First-principles data

r2SCAN+U run on NaCa₂GdFe₄Ti₈O₂₄ (Pmm2, No. 25) finished: ρ = 4.87 g/cm3, energy relative to the most stable decomposition products = 12 meV per atom
r2SCAN+rVV10 run on Li2GaB2 (R-3m) finished: ρ = 2.87 g/cm3, energy of cohesion = 3.93 eV/atom, total DOS at the Fermi energy = 0.221 per eV per atom